First-principles data

| Crystal | Symmetry | System | Method | Result | experiment |
|---|---|---|---|---|---|
| LaCu4In | F-43m | Ba substituting for La, 1 in 4 | optPBE-vdW | substitution energy 1.35 eV | - |
| Mo3Zr2Si4(010) | No. 14 | 6.7 Å thick layer | r²SCAN+SOC | D(E) averaged from about 0.2 eV below to about 0.2 eV above EF 0.520 states/eV per atom | - |
| Zr2TiGeO8 | P2 | Bi substituting for Ge, 1 in 4 | DFT-HSE06 | substitution energy 3.12 eV | - |
| KHS | R3m | (11-20) surface, 12.3 Å film | DFT-HSE06 | electron affinity 1.44 eV | - |
| Fe6AlGe | P4/mmm | - | DFT-PBEsol | D(E) averaged from about 0.4 eV below to about 0.4 eV above EF 0.709 states/eV per atom; degree of spin polarisation around EF -43.53 %; maximum atom-resolved spin moment 2.315 Bohr magnetons | - |
| K2AuAgO4 | Amm2 | (010) surface, 8.6 Å film | DFT-r2SCAN | ionisation energy 3.94 eV | - |
| alpha-quartz SiO2 | P3221 | - | DFT-r2SCAN | single-crystal elastic constant C44 59.43 GPa; aggregate compressional wave velocity VP 6.090 km/s; aggregate shear-wave velocity VS 4.109 km/s; θD^el 572.9 K | C44 58.65 GPa (α-quartz, single crystal, 298 K, constant electric field), longitudinal speed of sound 5970 m/s (quartz, mean over crystal orientations), transverse speed of sound 3850 m/s, or 3.85 km/s (quartz, single crystal, 0° Y-cut thickness shear, constant field), Debye temperature 602 K (hexagonal, from elastic constants, from elastic data) |
| ZnMn2O6 | No. 162 | neutral vacant O site, supercell of 27 atoms | PBEsol+DMFT | largest screened d-shell local moment in the paramagnetic phase 2.750 Bohr magnetons; max. instantaneous d moment 3.013 Bohr magnetons | - |
| Sr2Zr3O8 | C2/m | (110) surface, 16.9 Å film | HISS | electron affinity 1.20 eV | - |
| Pt5S3Se6Te | No. 156 | neutral Se-on-S antisite (site 3 of 3), 45 atoms per supercell, pure elements as reference | r²SCAN+D3(BJ) | formation enthalpy 0.04 eV | - |
| PtNbSi | No. 62 | Ir-on-Pt substitution, site fraction 1/8 | DFT-PBEsol | D(E) averaged from about 0.4 eV below to about 0.4 eV above EF 0.553 states/eV per atom | - |
| GeSi5 | P2/c | (001) surface, 4.1 Å film, hydrogen-capped | DFT-HSE06 | computed electronic band gap 3.45 eV | - |